DFT results

ZnAlPS (R3m, #160) was studied in the study of doping limits (r2SCAN+rVV10, against HSE06's band edges), where its n-type pinning energy below the CBM equals 0.76 eV and its p-type pinning energy relative to the VBM equals 0.71 eV.
Within r²SCAN, CsZr<sub>2</sub>(AsO<sub>4</sub>)<sub>3</sub> (R-3c, #167) is found to have a position of the hole polaron level relative to the valence band edge of 2.47 eV and a hole self-trapping energy of 0.915 eV.
Within r²SCAN, Ba2YNiPO3 (P4/nmm) is found to have an E<sub>f</sub> of -2.50 eV per atom.
The (21-30) surface plane of kotulskite (PdTe) was studied in PBEsol, where its E<sub>vac</sub> − E<sub>F</sub> equals 4.79 eV.
Within HSE06, Zn<sub>2</sub>SiO<sub>4</sub>-II is found to have a calculated band gap of 4.79 eV. Experimentally, Zn2SiO4 (willemite, R-3) has a band gap of 5.4 eV.
BaGd<sub>2</sub>Se<sub>6</sub> (Immm, #71) was studied in HSE06, where its calculated band gap equals 0.59 eV.
Within r²SCAN, Cu<sub>15</sub>TiMo<sub>8</sub>O<sub>32</sub> (P1, #1) is found to have an E<sub>f</sub> of -1.44 eV per atom.
Within r²SCAN, the (2-1-12) surface plane of BaGeTeO<sub>6</sub> (P312, #149) is found to have a surface formation energy of 0.88 J m⁻².
Bi<sub>3</sub>InTa<sub>4</sub>O<sub>16</sub> (P2, #3) was studied in r2SCANh, where its E<sub>f</sub> equals -2.42 eV per atom.
Within r²SCAN, lithium in an interstitial position in Zr<sub>3</sub>N<sub>4</sub> (Pnma, #62) (remark: may include the filling of a band) is found to have a binding energy E<sub>b</sub> of one inserted Li atom of -0.50 eV and a voltage for inserting one lithium atom of -0.50 V.
Y2Zr2O7 (Fd-3m) was studied in r²SCAN, where its E<sub>f</sub> equals -3.78 eV per atom. When Y2Zr2O7 (Fm-3m) is measured, the formation enthalpy is -985.18 kcal/mol (298 K).
Within a search for surface states (r2SCAN), Ga<sub>8</sub>O<sub>5</sub>(BO<sub>4</sub>)(BO<sub>3</sub>)<sub>3</sub> (Cm, #8) is found to have a calculated in-gap extent of unoccupied surface states below the bulk CBM of 0.28 eV, a calculated extent of occupied surface states into the band gap of 0.12 eV and a calculated total in-gap energy width of surface states of 0.39 eV.
ZnBe<sub>3</sub>Te<sub>4</sub> (P-43m, #215) was studied in r2SCAN+rVV10, where its net magnetization equals 0.00 μB/atom.
A neutral oxygen vacancy in Ag<sub>2</sub>InGaO<sub>4</sub> (P2/m, #10) (O-rich conditions) was studied in r²SCAN, where its energy of formation equals 3.42 eV.
Within r²SCAN, spinel CuRh<sub>2</sub>Se<sub>4</sub> is found to have a shear elastic modulus of 25 GPa and an elastic modulus of 70 GPa.
Within MS2, ZnBeGe<sub>2</sub>N<sub>4</sub> (I-4, #82) is found to have a net magnetization of 0.00 μB/atom.